First-principles data

formula  space group  functional  theoretical band gap [eV]
(H₃O)Br·2H₂O  #1  HSE06 hybrid DFT  5.34